OH-terminated α-cristobalite SiO2(101) with 4.9 single Si-OH groups per nm², band of the torsion of CH3 bonded to N (mixed with the skeletal bend at Hf bonded to three N and two O; skeletal bend at N bonded to two C and Hf; one mode per cell) at the reacting site after the step O-H* + HfCp(NMe2)3 → O-Hf(NMe2)3* + CpH, 1.6 nm² surface cell by PBEsol (remark: not checked against measurements; the product may have lower forms; less sure, as it couples to atoms that were held) => infrared intensity (per cell, field normal to the surface) 1.5 km/mol